Calculated properties

crystal; space group; method; ΔHf [eV/atom]
Y₂GeI₂; P3̄m1, #164; r2SCAN+rVV10; -1.45
anti-Ruddlesden-Popper Ba₄Sb₂O; -; DFT (r2SCAN); -1.79
CsAsTeO₆; P312, #149; DFT (r2SCAN); -1.40
CuAlSi₂P₄; I4̄, #82; DFT (r2SCAN); -0.41